Simulation summary

tetragonal K$_{2}$NaZnF$_{6}$ (potassium sodium zinc fluoride) [I4/m]
functional: MS-PBEl
remark: doubtful: it includes the strain energy of another functional's geometry
energy of formation: -2.30 eV per atom

tetragonal intermetallic Sc$_{3}$CoPt$_{2}$ [P4/mmm]
functional: DFT (PBEsol)
lowest optical phonon at the zone centre (negative if imaginary): 65.47 cm⁻¹

monoclinic Cs$_{2}$KInBr$_{4}$ (cesium potassium indium bromide) [P2/m]
functional: PET-OMAD-S (machine-learned potential)
bulk modulus: 16 GPa

orthorhombic barium peroxide [Immm]
functional: HISS
computed band gap: 4.84 eV

trigonal SrMgRh$_{2}$Ge$_{2}$ (strontium magnesium rhodium germanide) [P$\bar{3}$m1], on the lattice of CaMgRh2Ge2
functional: DFT (PBEsol)
resistivity times mean free path, ρλ (along c): 22.43 10⁻¹⁶ Ω m²

aluminum antimonide, -1.5% biaxial strain in the (110) plane
functional: r2SCAN meta-GGA
lowest optical phonon at the zone centre (negative if imaginary): 318.9 cm⁻¹
mean electronic relative permittivity: 10.11
long-wavelength refractive index (mean over directions): 3.179
expt.: unstrained AlSb (F-43m): electronic permittivity 10.2 (optical dielectric constant); unstrained AlSb (cubic, F-43m): refractive index 3.2 (at 5000 nm)

KNa2ZnH5 [Immm], -1.5% biaxial strain in the (001) plane, other dimensions held
functional: r2SCAN meta-GGA
static permittivity: 12.7

tetragonal intermetallic Sc$_{2}$TiRuAl$_{2}$ [I4mm]
functional: r2SCAN meta-GGA
volume: 17.2 Å³ per atom

tetragonal LuMn$_{2}$Si$_{2}$ (lutetium manganese silicide) [I4/mmm]
functional: TM
net moment: 0.72 μB per atom

YScCS [P-3m1]
functional: PET-MAD-S 1.6 (machine-learned potential)
bulk modulus: 105 GPa

rhombohedral Hg$_{2}$Zn$_{4}$S$_{5}$Se [R3m], +1% biaxial strain in the (0001) plane
functional: HSE06 hybrid DFT
strain normal to the (0001) plane: -0.694 %

barium monoferrite (BaFe$_{2}$S$_{4}$)
functional: r2SCAN meta-GGA
net moment: 0.00 μB per atom